| formula | space group | case | functional | remark | result | expt. |
|---|---|---|---|---|---|---|
| Ag1 Ti2 | #139 | at 1.5 GPa | PBEsol | without LO-TO splitting | highest-frequency Γ mode without LO–TO splitting 301 1/cm | - |
| CsKBrI | P4mm | - | PET-OMAD-S (machine-learned potential) | without LO-TO splitting | highest-frequency Γ mode without LO–TO splitting 90 1/cm | - |
| Co1 Pd1 | #187 | - | WC | - | calculated band-gap energy 0.0 eV | Pd0.5Co0.5 (alloy): band gap = 0 eV (metallic, no gap) |
| Co6 Ge3 Si3 Zr1 | #187 | - | LDA | doubtful: the average over energy may be far from the value at the Fermi level itself, and can even change the other way | average DOS within approximately ±0.4 eV of the Fermi level 0.704 states/eV per atom | - |
| Ag2CuSn | Pmn21 | at 20 GPa | LDA | - | average DOS within approximately ±0.2 eV of the Fermi level 0.221 states/eV per atom | - |
| Al2 Sn2 Sr3 | #71 | +4.5% biaxial strain in the (001) plane | PBE | - | average DOS within approximately ±0.2 eV of the Fermi level 0.323 states/eV per atom | - |
| Al1 O6 Pb2 Ta1 | #123 | -0.5% biaxial strain in the (001) plane | PBE | - | volume per atom 12 Å3/atom | - |
| Al2 Ga2 N3 Sb1 | #6 | on the lattice of Ga2Al2N3As | r²SCAN | - | average DOS within approximately ±0.2 eV of the Fermi level 0.105 states/eV per atom | - |